Simulation summary

Task: estimate the AM05 result for tetragonal Mg2CdZn2Te5 (100) (space group I-4m2) (thickness t = 8.9 Å).
Answer: computed band-gap energy 2.04 eV

Task: estimate the DFT-HSE06 result for tetragonal Sc3Cu2Al (space group P4/mmm).
Answer: computed band-gap energy 0.00 eV